DFT results

Compound, System, Theory, Remark, Initial-state In 1s core-level binding energy shift relative to the In average in the defect-free film [eV], Initial-state In 1s core-level binding energy shift relative to the same atom in the defect-free structure [eV]
InGaZnO4 in the amorphous phase, "In atom (bonded to 5 O; to 6 O without the defect; 2.36 Å from the defect) at an O vacancy holding two H (charge +2; as one H on metal and a hydroxyl; the missing O was bonded to 3 In and 1 Ga; nearest metals In at 2.1 Å, In at 2.2 Å, Ga at 2.3 Å, In at 2.4 Å and Ga at 3.4 Å)", r²SCAN, "not checked against measurements; a learned potential made the glass; without the cell's charged background, about 0.2 eV higher per unit of positive charge; with the core hole its sign may differ", 0.66, 0.25